tetragonal MnCoSe2 [No. 115], nanosheet, 1L by PBEsol+DMFT -> maximum long-time d-shell magnetic moment in the paramagnetic phase 2.692 μB, maximum short-time (τ = 0) d-shell moment 3.179 μB
monoclinic RuCuO4 [No. 14] by PBEsol+DMFT -> maximum long-time d-shell magnetic moment in the paramagnetic phase 0.474 μB, maximum short-time (τ = 0) d-shell moment 1.774 μB, quasiparticle mass enhancement 1.461